transition-state theory on PBEsol run on single Bi atom adsorbed on Rh(111) (remark: the same calculation in r2SCAN+rVV10 missed its lab check on barriers; only a scale, as the barrier is under 3 kT) finished: single-path hopping rate in the most favorable direction at 400 °C = 7.4e+10 s⁻¹
transition-state theory on PBEsol with r2SCAN+rVV10's prefactor run on single O atom adsorbed on Au(111) (remark: the same calculation in r2SCAN+rVV10 missed its lab check on barriers) finished: single-path hopping rate in the most favorable direction at 25 °C = 25000 s⁻¹, single-path hopping rate in the most favorable direction at 100 °C = 1.3e+06 s⁻¹, single-path hopping rate in the most favorable direction at 250 °C = 1.1e+08 s⁻¹, single-path hopping rate in the most favorable direction at 400 °C = 1.3e+09 s⁻¹